Calculated properties

Task: estimate the LAK ΔSCF on r²SCAN geometries result for a Ga atom (neighbours O at 1.85, 1.96 and 1.99 Å; H at 1.55 Å; nearest metal Zn at 3.15 Å; 1.55 Å from the defect) at an O vacancy holding one H (charge +1; as H on metal; the missing O was bonded to 3 Ga; nearest metals Ga at 1.7 Å, Ga at 2.7 Å, Zn at 3.2 Å, Ga at 3.3 Å and Zn at 3.5 Å) in amorphous indium gallium zinc oxide with an atomic ratio of In:Ga:Zn = 1:2:1 (remark: not checked against measurements; a learned potential made the glass; without the cell's charged background, about 0.2 eV higher per unit of positive charge).
Answer: Ga 2p XPS binding energy shift vs. the mean over Ga atoms in the defect-free film 0.21 eV

Q: What does LAK ΔSCF on r²SCAN geometries give for a Ga atom (with a share of the trapped electrons; neighbours O at 1.87, 1.89 and 1.94 Å; nearest metal Ga at 2.42 Å; 3.14 Å from the defect) at interstitial H (charge -1; as a hydroxyl; nearest metals Ga at 2.4 Å, Zn at 2.6 Å, In at 2.6 Å, Ga at 3.0 Å and Ga at 3.1 Å) in low-density amorphous InGaZnO4 (4.75 g/cm³) (remark: not checked against measurements; a learned potential made the glass; metals trap two of the electrons, and in HSE06 such forms are almost never as stable as charge +1; includes a lasting rearrangement of the glass; without the cell's charged background, about 0.2 eV higher per unit of positive charge)?
A: The Ga 2p XPS binding energy shift vs. the mean over Ga atoms in the defect-free film is -0.56 eV.

Task: estimate the HSE06 ΔSCF on r²SCAN geometries result for a Ga atom (neighbours O at 1.80, 1.89 and 1.89 Å; H at 1.60 Å; nearest metal Zn at 3.04 Å; 1.6 Å from the defect) at an O vacancy holding two H (charge +2; as one H on metal and a hydroxyl; the missing O was bonded to 1 Ga and 3 Zn; nearest metals Ga at 1.7 Å, Zn at 2.0 Å, Zn at 2.1 Å, Zn at 2.4 Å and Ga at 3.3 Å) in amorphous In-Ga-Zn oxide (In:Ga:Zn = 1:3:6) (remark: not checked against measurements; a learned potential made the glass; includes a lasting rearrangement of the glass; without the cell's charged background, about 0.2 eV higher per unit of positive charge).
Answer: Ga 2p XPS binding energy shift vs. the mean over Ga atoms in the defect-free film 0.73 eV

Q: What does LAK ΔSCF on r²SCAN geometries give for a Ga atom (with a share of the trapped electrons; neighbours O at 1.87, 1.88 and 1.92 Å; nearest metal In at 2.54 Å; 1.44 Å from the defect) at an O vacancy (charge 0; the missing O was bonded to 1 In and 2 Ga; nearest metals Ga at 1.4 Å, Ga at 2.0 Å, In at 2.1 Å, Ga at 3.4 Å and Ga at 3.4 Å) in amorphous In-Ga oxide (In:Ga = 1:2) (remark: not checked against measurements; a learned potential made the glass)?
A: The Ga 2p XPS binding energy shift vs. the mean over Ga atoms in the defect-free film is 0.03 eV.

Q: What does LAK ΔSCF on r²SCAN geometries give for a Ga atom (neighbours O at 1.80, 1.83 and 1.86 Å; H at 1.65 Å; nearest metal Ga at 2.89 Å; 1.61 Å from the defect) at an O vacancy holding one H (charge -1; as H on metal; the missing O was bonded to 1 In and 2 Ga; nearest metals Ga at 1.6 Å, Ga at 2.2 Å, In at 2.5 Å, Ga at 2.7 Å and Ga at 3.5 Å) in amorphous indium gallium zinc oxide with an atomic ratio of In:Ga:Zn = 2:3:1 (remark: not checked against measurements; a learned potential made the glass; it may ionize in a larger cell; metals trap two of the electrons, and in HSE06 such forms are almost never as stable as charge +1; without the cell's charged background, about 0.2 eV higher per unit of positive charge)?
A: The Ga 2p XPS binding energy shift vs. the mean over Ga atoms in the defect-free film is -0.05 eV.

Task: estimate the LAK ΔSCF on r²SCAN geometries result for a Ga atom (neighbours O at 1.87, 1.88 and 1.91 Å; H at 1.52 Å; nearest metal Ga at 3.01 Å; 1.52 Å from the defect) at interstitial H (charge -1; as H on metal; nearest metals Ga at 1.5 Å, Zn at 2.2 Å, Zn at 2.3 Å, Zn at 2.9 Å and Zn at 3.4 Å) in amorphous gallium zinc oxide with an atomic Ga:Zn ratio of 1:2 (remark: not checked against measurements; a learned potential made the glass; usually not the lowest form at this charge; without the cell's charged background, about 0.2 eV higher per unit of positive charge).
Answer: Ga 2p XPS binding energy shift vs. the mean over Ga atoms in the defect-free film -0.14 eV

Q: What does LAK ΔSCF on r²SCAN geometries give for the nearest metal to an H on metal at an O vacancy holding one H (charge -1; with two electrons trapped on metals) in amorphous In-Ga-Zn oxide (In:Ga:Zn = 4:2:3) (remark: not checked against measurements; a learned potential made the glass; without the cell's charged background, about 0.2 eV higher per unit of positive charge; some sites may ionize in a larger cell; some sites include a lasting rearrangement of the glass; most sites are probably less stable than at charge +1)?
A: The average Ga 2p binding energy shift for 5 sites occupied by Ga, with respect to the Ga average in the defect-free film is 0.12 eV, the lower end of the range of Ga 2p binding-energy shifts ΔEb at 5 Ga sites (zero at the Ga mean of the film without defects) is -0.07 eV and the Ga 2p core-level binding energy shift relative to the Ga average in the defect-free film (maximum over 5 sites where the atom is Ga) is 0.25 eV.

Task: estimate the r²SCAN ΔSCF result for a Ga atom (neighbours O at 1.82, 1.91, 1.95, 1.95 and 2.25 Å; nearest metal Zn at 2.98 Å) in amorphous indium gallium zinc oxide with an atomic ratio of In:Ga:Zn = 2:1:2 (defect-free quenched configuration #2) (remark: not checked against measurements; a learned potential made the glass).
Answer: Ga 2p XPS binding energy shift vs. the mean over Ga atoms in the defect-free film 0.09 eV

Task: estimate the HSE06 ΔSCF result for a Ga atom (bonded to 3 N at 1.87 to 1.89 Å; 0.0 Å from the defect's centre; 1.1 Å into the GaN from the interface at the Ga face (0001) of GaN) at a Ga dangling bond (backed by three N) (charge +1; 1.1 Å into the GaN from the interface at the Ga face (0001) of GaN) in a stack of SiO2 on polar GaN surfaces (remark: atoms' shifts narrowly missed their lab check; one small model of the interface).
Answer: Ga 2p binding energy minus its average over interior sites of the GaN without the defect 1.42 eV

Q: What does HSE06 ΔSCF on r²SCAN geometries give for a Ga atom (with a share of the trapped electrons; neighbours O at 1.83, 1.90 and 1.95 Å; nearest metal Ga at 2.38 Å; 2.29 Å from the defect) at an O vacancy holding one H (charge -1; as H on metal; the missing O was bonded to 3 Ga; nearest metals Ga at 1.8 Å, Ga at 1.9 Å, Ga at 2.3 Å, Zn at 3.1 Å and Zn at 3.2 Å) in amorphous gallium zinc oxide with an atomic Ga:Zn ratio of 1:1 (remark: not checked against measurements; a learned potential made the glass; metals trap two of the electrons, and in HSE06 such forms are almost never as stable as charge +1; without the cell's charged background, about 0.2 eV higher per unit of positive charge)?
A: The Ga 2p XPS binding energy shift vs. the mean over Ga atoms in the defect-free film is -0.46 eV.

Q: What does HSE06 ΔSCF on r²SCAN geometries give for O on N's site next to a vacancy of N in wurtzite GaN (space group P63mc) (charge 0, atom: Ga with 2 N at 2.00 Å, 1 O at 2.20 Å and 1 Ga at 2.65 Å, 1.7 Å from the defect) (remark: such values missed their lab check, which had only other elements)?
A: The Ga 2p BE shift vs. pristine crystal is -0.11 eV.

Task: estimate the r²SCAN ΔSCF result for a Ga atom (with a share of the trapped electrons; neighbours O at 1.87, 1.87 and 1.88 Å; nearest metal Ga at 2.36 Å; 4.85 Å from the defect) at an O vacancy holding one H (charge -1; as H on metal; the missing O was bonded to 3 Ga; nearest metals Ga at 1.6 Å, Ga at 1.9 Å, Ga at 2.4 Å, Ga at 3.2 Å and Ga at 3.5 Å) in amorphous Ga2O3 (a-Ga2O3) (remark: not checked against measurements; a learned potential made the glass; metals trap two of the electrons, and in HSE06 such forms are almost never as stable as charge +1; without the cell's charged background, about 0.2 eV higher per unit of positive charge).
Answer: Ga 2p XPS binding energy shift vs. the mean over Ga atoms in the defect-free film -0.62 eV

Task: estimate the HSE06 ΔSCF on r²SCAN geometries result for a Ga atom (neighbours O at 1.79, 1.84 and 1.85 Å; H at 1.63 Å; nearest metal In at 3.11 Å; 1.63 Å from the defect) at an O vacancy holding one H (charge +1; as H on metal; the missing O was bonded to 2 In and 1 Ga; nearest metals Ga at 2.0 Å, In at 2.4 Å, In at 2.7 Å, In at 3.1 Å and In at 3.3 Å) in amorphous indium gallium zinc oxide with an atomic ratio of In:Ga:Zn = 10:1:1 (remark: not checked against measurements; a learned potential made the glass; without the cell's charged background, about 0.2 eV higher per unit of positive charge).
Answer: Ga 2p XPS binding energy shift vs. the mean over Ga atoms in the defect-free film 0.05 eV

Task: estimate the LAK ΔSCF on r²SCAN geometries result for a Ga atom (with a share of the trapped electrons; neighbours O at 1.89, 1.93, 2.01 and 2.31 Å; nearest metal Zn at 2.73 Å; 1.78 Å from the defect) at an O vacancy (charge 0; the missing O was bonded to 1 In, 1 Ga and 2 Zn; nearest metals In at 1.5 Å, Ga at 1.8 Å, Zn at 1.8 Å, Zn at 2.8 Å and Ga at 3.7 Å) in amorphous indium gallium zinc oxide with an atomic ratio of In:Ga:Zn = 2:1:1 (remark: not checked against measurements; a learned potential made the glass).
Answer: Ga 2p XPS binding energy shift vs. the mean over Ga atoms in the defect-free film -0.05 eV

Task: estimate the HSE06 ΔSCF result for a Ga atom (bonded to 4 O at 1.83 to 1.88 Å; 5.3 Å into the β-Ga2O3 from the interface) in a stack of amorphous SiO2 film on a β-Ga2O3(010) substrate (remark: atoms' shifts narrowly missed their lab check; one small model of the interface).
Answer: Ga 2p binding energy shift with respect to the average peak position within the β-Ga2O3 0.14 eV

Q: What does PBEsol ΔSCF on HSE06 geometries give for a Ga atom (bonded to 4 As at 2.49 to 2.83 Å; 2.5 Å from the defect's centre; 2.5 Å into the In0.5Ga0.5As from the interface) at an As dangling bond (backed by one As, one Ga and one In) (charge -1; 1.0 Å into the In0.5Ga0.5As from the interface) in a stack of Al2O3 on As-terminated In0.5Ga0.5As(001) (remark: atoms' shifts narrowly missed their lab check; one small model of the interface; the alloy is an ordered stand-in)?
A: The Ga 2p binding energy minus its average over interior sites of the In0.5Ga0.5As without the defect is -0.20 eV, the initial-state Ga 2p CLS vs. the mean line of the defect-free In0.5Ga0.5As interior is -0.23 eV and the final-state shift ΔE_fin(Ga 2p) relative to the defect-free In0.5Ga0.5As interior mean is 0.03 eV.

Q: What does HSE06 ΔSCF on r²SCAN geometries give for a Ga atom (neighbours O at 1.85, 1.86, 1.87 and 1.91 Å; nearest metal Zn at 2.88 Å; 2.62 Å from the defect) at an O vacancy (charge +2; the missing O was bonded to 3 Ga; nearest metals Ga at 2.3 Å, Ga at 2.6 Å, Ga at 2.8 Å, Ga at 2.8 Å and Zn at 2.9 Å) in amorphous indium gallium zinc oxide with an atomic ratio of In:Ga:Zn = 1:3:2 (remark: not checked against measurements; a learned potential made the glass; without the cell's charged background, about 0.2 eV higher per unit of positive charge)?
A: The Ga 2p XPS binding energy shift vs. the mean over Ga atoms in the defect-free film is 0.46 eV.

Task: estimate the PBEsol ΔSCF on r²SCAN geometries result for B on Ga's site in zinc-blende GaAs (space group F-43m) (charge 0, atom: Ga with 4 As at 2.45 to 2.49 Å, 3.9 Å from the defect) (remark: such values missed their lab check, which had only other elements; one k-point can split like atoms by about 0.3 eV).
Answer: Ga 2p BE shift vs. pristine crystal 0.01 eV

Task: estimate the HSE06 ΔSCF on r²SCAN geometries result for Ga on Si's site next to Se on Si's site in diamond cubic Si (space group Fd-3m) (charge +1, atom: Ga with 3 Si at 2.37 Å and 1 Se at 2.65 Å, part of the defect) (remark: such values missed their lab check, which had only other elements; one k-point can split like atoms by about 0.3 eV).
Answer: Ga 2p BE shift referenced to the gallium-on-silicon defect with charge -1 1.36 eV

Task: estimate the HSE06 ΔSCF on r²SCAN geometries result for a Ga atom (neighbours O at 1.84, 1.95, 1.97, 1.98 and 2.02 Å; nearest metal Ga at 2.82 Å; 2.48 Å from the defect) at an O vacancy (charge +2; the missing O was bonded to 1 In and 3 Ga; nearest metals In at 2.0 Å, Ga at 2.3 Å, Ga at 2.5 Å, Ga at 2.6 Å and Ga at 2.9 Å) in amorphous indium gallium oxide with an atomic In:Ga ratio of 1:1 (remark: not checked against measurements; a learned potential made the glass; without the cell's charged background, about 0.2 eV higher per unit of positive charge).
Answer: Ga 2p XPS binding energy shift vs. the mean over Ga atoms in the defect-free film 0.53 eV

Q: What does HSE06 ΔSCF on r²SCAN geometries give for a Ga atom (neighbours O at 1.83, 1.84, 1.86 and 1.87 Å; nearest metal Zn at 2.84 Å) in amorphous indium gallium zinc oxide with an atomic ratio of In:Ga:Zn = 2:1:3 (defect-free quenched configuration #2) (remark: not checked against measurements; a learned potential made the glass)?
A: The Ga 2p XPS binding energy shift vs. the mean over Ga atoms in the defect-free film is 0.18 eV.

Task: estimate the LAK ΔSCF on r²SCAN geometries result for a Ga atom (with a share of the trapped electrons; neighbours O at 2.01, 2.03 and 2.05 Å; nearest metal Zn at 2.62 Å; 1.45 Å from the defect) at an O vacancy (charge 0; the missing O was bonded to 1 In, 1 Ga and 1 Zn; nearest metals Ga at 1.4 Å, Zn at 1.5 Å, In at 2.8 Å, Ga at 3.3 Å and Zn at 3.5 Å) in amorphous indium gallium zinc oxide with an atomic ratio of In:Ga:Zn = 1:1:4 (remark: not checked against measurements; a learned potential made the glass).
Answer: Ga 2p XPS binding energy shift vs. the mean over Ga atoms in the defect-free film -0.36 eV

Task: estimate the HSE06 ΔSCF on r²SCAN geometries result for interstitial H in zinc-blende GaP (space group F-43m) (charge -1, atom: Ga with 1 H at 1.73 Å and 4 P at 2.35 to 2.68 Å, 1.7 Å from the defect) (remark: such values missed their lab check, which had only other elements).
Answer: Ga 2p BE shift vs. pristine crystal -0.79 eV

Task: estimate the PBEsol ΔSCF on HSE06 geometries result for a Ga atom (bonded to 4 As at 2.44 to 2.48 Å; 6.2 Å into the GaAs from the interface) in a stack of HfO2 on Ga-terminated GaAs(001) (remark: atoms' shifts narrowly missed their lab check; one small model of the interface).
Answer: Ga 2p chemical shift from the average binding energy in the bulk-like region of the GaAs 0.01 eV, initial-state component of the gallium 2p chemical shift from the mean peak position inside the GaAs 0.01 eV and screening contribution to the Ga 2p binding energy shift relative to the average in the GaAs interior 0.00 eV

Q: What does r²SCAN ΔSCF give for a Ga atom (neighbours O at 1.83, 1.88 and 1.95 Å; H at 1.57 and 1.98 Å; nearest metal Zn at 3.02 Å; 1.57 Å from the defect) at an O vacancy holding two H (charge 0; as two H on metals; the missing O was bonded to 3 Ga; nearest metals Ga at 1.8 Å, Ga at 2.0 Å, Ga at 2.4 Å, Ga at 2.8 Å and Zn at 3.2 Å) in amorphous indium gallium zinc oxide with an atomic ratio of In:Ga:Zn = 1:4:1 (remark: not checked against measurements; a learned potential made the glass)?
A: The Ga 2p XPS binding energy shift vs. the mean over Ga atoms in the defect-free film is -0.12 eV.